Formula  Symmetry  Case  Method  Surface energy [J/m²]
(0001)-oriented NaHf2ZrN4 surface  R3m  -  r²SCAN+rVV10  1.2
(10-12)-oriented 2H-PbI2 surface  P-3m1  -  r²SCAN+rVV10  0.2
LiYTe2  P-3m1  (10-12) surface  r²SCAN+rVV10  0.5
(0001)-oriented BiSbBr6 surface  R3  -  optB86b-vdW  0.1
(221)-oriented NiBe3 surface  Pm-3m  no spin  DFT (PBE)  2.3
(112)-oriented BaNiS2 surface  P4/nmm  no spin  DFT (PBE)  0.4
Au2InGa2Sn  R3m  (01-12) surface  r²SCAN+rVV10  0.8
Cs3W2Co4As6  I4/mmm  (001) surface  r2SCAN meta-GGA  0.3